Simulation summary

| Crystal | Symmetry | Case | Method | Mean outward NN displacement Δr around the defect [Å] | Maximum host-atom displacement [Å] |
|---|---|---|---|---|---|
| SnGe4S2Te3 | Cm | neutral Te vacancy (site 3 of 3), 30-atom supercell | r²SCAN | -0.330 | 1.169 |
| Ca2RhPdSn4 | Amm2 | neutral Rh-on-Sn antisite (next to 5 Ca, 2 Pd, 1 Rh and 4 Sn), 32-atom cell | r²SCAN | -0.089 | 0.282 |